| crystal | system | method | remark | Zr 3d5/2 core-level shift with respect to the substrate line [eV] |
|---|---|---|---|---|
| bare (-111) surface of monoclinic ZrO2 | surface Zr atom (bonded to 6 O, and to N of the adsorbate; 0.8 Å below the adsorbate-free surface's top heavy atom) beside intact adsorbed SiMe3(NHSiMe3), surface concentration Γ = 0.75 nm⁻² | PBEsol ΔSCF on r2SCAN+rVV10 geometries | its lab check passed, but had no case like this; at best metastable, as a reacted form is lower; less sure for a transition metal in a compound | -0.10 |